{"formula": "Li2CaMgBrCl5", "sg": "P1", "xc": "r2SCAN+D3(BJ)", "remark": "doubtful: it includes the strain energy of another functional's geometry", "mixing energy relative to Li2CaMgCl6 and Li2CaMgBr6 in the R3 structure [meV/atom]": 0.945}